{"formula": "In-Ga-O in the amorphous phase (In:Ga at. ratio 1:1)", "case": "In atom (bonded to 6 O; 2.69 Å from the defect) at interstitial H (charge -1; as a hydroxyl; nearest metals In at 2.7 Å, In at 2.7 Å, Ga at 2.9 Å, In at 3.0 Å and In at 3.0 Å)", "xc": "r²SCAN", "remark": "such values missed their lab check, which had only other elements; a learned potential made the glass; metals trap two of the electrons, and in HSE06 such forms are almost never as stable as charge +1", "¹¹⁵In NQCC (C_Q) [MHz]": -133, "asymmetry parameter η of the electric field gradient tensor": 0.39}
{"formula": "H⁻ production by DEA to gas-phase SnH2(CO) with SnH(CO) as the neutral fragment", "xc": "ωB97M-V//ωB97X-D3(BJ)", "remark": "not checked against measurements", "0 K thermochemical threshold energy [eV]": 1.82}
{"formula": "bare TiN (100) substrate", "case": "N atom (in C2H6N; bonded to 2 C, and to Ti of the surface) of reacted Sn(NMe2)4 (split into C6H18N3Sn (on Ti) and C2H6N (on Ti)), at a coverage of 0.86/nm²", "xc": "r2SCAN ΔSCF on r2SCAN+rVV10 geometries", "remark": "its lab check passed, but had no case like this; other products may be lower", "N 1s binding energy (referenced to the Fermi level, calibrated to one measured line) [eV]": 397.82, "XPS chemical shift of N 1s from the substrate component [eV]": 0.60, "N 1s XPS shift due to initial-state effects, measured from the substrate's own peak [eV]": -0.41, "final-state contribution to the N 1s core-level shift relative to the substrate peak [eV]": 1.01}
{"formula": "the gas-phase reaction TeH(iPr) → TeH + iPr", "xc": "a collision-limit estimate on PBE0-D3(BJ)", "remark": "not checked against measurements; spin-orbit coupling is treated only roughly", "log₁₀ of the upper-bound high-pressure-limit rate coefficient in s⁻¹ at 200 °C": -3.8, "log₁₀ of the upper-bound high-pressure-limit rate coefficient in s⁻¹ at 300 °C": -0.1, "log₁₀ of the upper-bound high-pressure-limit rate coefficient in s⁻¹ at 400 °C": 2.5}
{"formula": "(101)-oriented alpha-cristobalite SiO2 with 4.9 Q3 Si-OH surface sites per nm²", "case": "band of the Si-O stretch of O bonded to Hf and Si (mixed with the motion of the slab's own bonds; one mode per cell) at the reacting site after the step O-H* + Hf(MeCp)2Me(OMe) → O-Hf(MeCp)2(OMe)* + CH4, in-plane cell area of 1.6 nm²", "xc": "rev-vdW-DF2", "remark": "such values missed their lab check in r2SCAN+rVV10; the product may have lower forms", "harmonic vibrational frequency [1/cm]": 998}
{"formula": "dissociation of adsorbed RuO(C2H5)F3 into adsorbed RuO(C2H4)F3 and H on Ru(0001)", "xc": "rev-vdW-DF2", "remark": "this method missed its lab check", "E_TS − E_IS, with the adsorbed reactant as initial state [eV]": 0.76}
{"formula": "bare Cu2O(111)", "case": "ordered monolayer of the amine C4H11N (R-NH2 → RNH2*, R = butyl), 3.23 molecules per nm², 1 per cell", "xc": "r2SCAN+rVV10 on rev-vdW-DF2 geometries", "remark": "this kind of calculation missed its lab check; such changes were mostly too negative; a non-stoichiometric surface may be more stable; includes a rearrangement of the surface", "coating-induced vacuum level shift without band bending [eV]": -2.51}
{"formula": "NbOI2 monolayer (NbOI2 structure type)", "case": "ε_xx = ε_yy = -4%, geometry optimized from a polar structure", "xc": "r2SCAN+rVV10", "remark": "not checked against measurements; it has no polar well", "lattice constant along the metal-oxygen chain axis [Å]": 3.738, "lattice constant along the halogen-bridged axis [Å]": 7.211, "thickness t between the top and bottom planes of atoms [angstrom]": 4.66, "metal dimerization (long minus short metal-metal distance across the halogen bridges) [Å]": 1.187, "2D stress along the metal-oxygen chain axis (positive if tensile) [N/m]": -9.24, "2D stress along the halogen-bridged axis (positive if tensile) [N/m]": -3.47}
{"formula": "bare cubic TaN(100), distorted", "case": "reaction Mo(CO)6 → Mo(CO)5* + CO*, 1.54 nm² cell", "xc": "rev-vdW-DF2//r2SCAN+rVV10", "remark": "not checked against measurements; a structure isn't fully relaxed; its electronic state is in doubt; the ideal slab's distortion is peculiar to this cell", "adsorbed-product state energy with respect to the isolated reactants [eV]": -2.44}
{"formula": "elementary step Mo(cyclo[CCHCHCHCH])(CO)2(NO)(ads) → Mo(CO)2(NO)(ads) + cyclo[CCHCHCHCH](ads) on the Mo(321) surface", "xc": "optB88-vdW//rev-vdW-DF2", "remark": "this method puts whole depositions too far uphill", "reaction energy for separately adsorbed reactants and products [eV]": -0.53}
{"formula": "amorphous phase of In-Ga-Zn-O with 2:3:1 cation stoichiometry", "case": "O atom (of a hydroxyl; neighbours Ga at 2.02 Å (which has 5 O), Ga at 2.06 Å (5 O), Zn at 2.06 Å (5 O); H at 0.985 Å; 0.98 Å from the defect) at interstitial H (charge +1; as a hydroxyl; nearest metals Ga at 2.6 Å, Zn at 2.6 Å, Ga at 2.6 Å, Ga at 2.9 Å and Ga at 3.3 Å)", "xc": "r²SCAN", "remark": "not checked against measurements; a learned potential made the glass; without the cell's charged background, about 0.2 eV higher per unit of positive charge; with the core hole its sign may differ", "O 1s XPS binding energy shift (initial-state approximation) referenced to the mean of all O sites in the defect-free film [eV]": 0.90, "change in the atom's initial-state O 1s binding energy on introducing the defect [eV]": 1.32}
{"formula": "the gas-phase dissociative electron attachment e⁻ + W(CO)5(OH2) → W(CO)5⁻ + H2O", "xc": "PBE0-D3(BJ)//ωB97X-D3(BJ)", "remark": "not checked against measurements", "0 K thermochemical threshold energy [eV]": -1.37}
{"formula": "gas-phase ion-pair formation e⁻ + MgCl(SMe) → Mg(SMe)⁺ + Cl⁻ + e⁻", "xc": "ωB97M-V//ωB97X-D3(BJ)", "remark": "not checked against measurements", "0 K thermochemical threshold energy [eV]": 8.22}
{"formula": "MgCl2(10-14)", "case": "top Mg atom (originally bonded to 5 Cl) carrying 2 H (the surface has 2 Cl fewer), surface area of 1.56 nm² per cell", "xc": "r2SCAN+rVV10", "net Bader charge on the Mg atom [e]": 1.71, "total ligand charge by Bader partitioning [e]": -1.63, "Δz of the Mg atom (positive outward) [angstrom]": -0.32, "shortest Mg–surface bond length [angstrom]": 2.40, "number of surface bonds retained by the Mg atom": 3}
{"formula": "gas-phase dissociation Ni(CO)(CNMe) → Ni(CO) + CNMe", "case": "CNMe: methyl isocyanide", "xc": "CCSD(T)//ωB97X-D3(BJ)", "remark": "not checked against measurements; some of this molecule's thresholds have a large triples correction", "D_0 [eV]": 2.15}
{"formula": "Ag diffusion in fcc Cu (bulk)", "xc": "GGA-PBEsol", "remark": "the same calculation in r2SCAN missed its lab check", "substitutional silver energy relative to the most stable silver state there [eV]": 0.00, "substitutional silver–copper vacancy pair energy relative to the most stable silver state there [eV]": 1.11}